First-principles data

| formula | system | theory | remark | result |
|---|---|---|---|---|
| non-crystalline In–Ga–Zn oxide with [In]:[Ga]:[Zn] = 1:1:4 | Ga atom (bonded to 4 O at 1.82 to 1.86 Å), quenched sample no. 1, free of defects | r2SCAN with semicore states | such values missed their lab check; a learned potential made the glass | quadrupole coupling C_Q of ⁷¹Ga -13.5 MHz |
| SiO2 on Si(001) (model 3) | Si atom (bonded to 1 H at 1.48 Å, 1 O at 1.75 Å and 2 Si at 2.29 to 2.33 Å; bonded to the added H; 1.8 Å into the Si from the interface) at a regular Si-Si bond with added H (charge +1; 1.1 Å into the Si from the interface) in a stack | r2SCAN ΔSCF on HSE06 geometries | atoms' shifts narrowly missed their lab check; one small model of the interface; the named bond stays whole, and another breaks; the frozen core made Si's shifts 12% too large in test molecules | core-level Si 2p binding-energy shift (relative to the same atom without the defect) 0.87 eV |
| non-crystalline In–Ga–Zn oxide with [In]:[Ga]:[Zn] = 2:1:2 | In atom (neighbours O at 2.10, 2.12, 2.20, 2.21, 2.24 and 2.35 Å; nearest metal In at 3.14 Å; 2.74 Å from the defect) at interstitial H (charge +1; as a hydroxyl; nearest metals In at 2.5 Å, Ga at 2.7 Å, In at 2.7 Å, In at 2.9 Å and Ga at 2.9 Å) | HSE06 ΔSCF on r2SCAN geometries | not checked against measurements; a learned potential made the glass; without the cell's charged background, about 0.2 eV higher per unit of positive charge | core-level In 3d binding-energy shift (relative to its element's mean in the defect-free film) 0.19 eV |
| amorphous Ga-Zn mixed oxide with a molar Ga-to-Zn ratio of 1:2 | O atom (bonded to 1 Ga and 3 Zn; to 4 Zn without the defect; 2.72 Å from the defect) at interstitial H (charge -1; as H on metal; nearest metals Zn at 1.6 Å, Zn at 1.8 Å, Zn at 2.8 Å, Zn at 3.2 Å and Ga at 3.3 Å) | DFT-r2SCAN | not checked against measurements; a learned potential made the glass; usually not the lowest form at this charge; includes a lasting rearrangement of the glass; without the cell's charged background, about 0.2 eV higher per unit of positive charge; with the core hole its sign may differ | initial-state O 1s binding-energy shift (relative to its element's mean in the defect-free film) -0.21 eV; initial-state O 1s binding-energy shift (relative to the same atom without the defect) -0.25 eV |